formula, symmetry, method, remark, energy of formation [eV per atom]
ScKSeTe, R3m, AM05, doubtful: it includes the strain energy of another functional's geometry, -1.49
CuI2Cl, P21/m, PBEsol, -, -0.39
RaPo3, P4/mbm, r²SCAN+SOC, doubtful: it includes the strain energy of another functional's geometry, -0.81
ordered Ta0.75Nb0.25Ru, P4/mmm, r2SCAN, -, -0.34
SnCo2Zr2, P4/mbm, LDA, doubtful: it includes the strain energy of another functional's geometry, -0.51
AuPd3Ni3La2, Cm, r2SCAN, -, -0.51
Zn4Cu2Y3, C2/m, r2SCAN, -, -0.37
PdCo5Fe, R3m, PBEsol, -, 0.09
Mo2WV2, R-3m, MS-B86bl, doubtful: it includes the strain energy of another functional's geometry, -0.13
GaNaSe2, I-42d, WC, doubtful: it includes the strain energy of another functional's geometry, -0.82
V3NbO10, Pm, HSE06, -, -2.43
Ga7Zr3, C2/m, WC, doubtful: it includes the strain energy of another functional's geometry, -0.57
SnIn4Mg4, I4/mmm, HSE06, doubtful: it includes the strain energy of another functional's geometry, -0.07
ZnAlGaSe4, Imma, LDA, -, -0.67
Ni14MoV, Imm2, SevenNet-l3i5 (machine-learned potential), -, -0.11
BiZnTi, I4/mmm, LDA, doubtful: it includes the strain energy of another functional's geometry, -0.15
Ga3AlY4O12, P-1, r2SCAN, -, -3.21
InGa4AlP4Sb2, Cm, AM05, doubtful: it includes the strain energy of another functional's geometry, -0.22
GaNi4Sc4Si3, P2/m, HSE06, -, -0.74
Ga5InP6, Pmm2, PET-MAD-S 1.6 (machine-learned potential), -, -0.48
cadmium metastannate, R3c, MACE-MPA-0 (machine-learned potential), -, -1.56
Al4GaIn3Sb7As, Pm, rSCAN, doubtful: it includes the strain energy of another functional's geometry, -0.28
HfNb5Pd4Al6, Amm2, r2SCAN, -, -0.33
GaBaLiP2, C2/m, PBEsol, -, -0.81